Ba₂HgTaO₆ (Fm3̄m) by r2SCAN+rVV10 -> compression modulus 137 GPa